Simulation summary

Formula, System, Theory, Remark, "Standard deviation of the complete electron paramagnetic resonance line shape from hyperfine coupling to indium, gallium and hydrogen nuclei [mT]", "Residual In, Ga and H hyperfine-induced ESR width without the dominant nucleus (SD of the full spectrum about its centre) [mT]", "Spin delocalization (participation ratio, fraction of the ~170-atom cell)"
amorphous-phase InGaZnO4, "O vacancy holding one H (charge 0; as H on metal; the missing O was bonded to 2 Ga and 1 Zn; nearest metals Ga at 1.9 Å, Zn at 2.5 Å, Ga at 2.9 Å, Ga at 3.0 Å and In at 3.6 Å)", r²SCAN, not checked against measurements; a learned potential made the glass; this form is never the stable one in HSE06, 85.4, 6.1, 0.035